Calculations on the iron interstitial (Fe_i) in monoclinic HfO2 (charge 0, spin 1, about C1 symmetry) with PBEsol on HSE06 geometries yield an integrated spin density summed over all Fe sites of 2.12 electrons, an integrated spin density summed over all Hf sites of -0.23 electrons and an integrated spin density summed over all O sites of 0.11 electrons.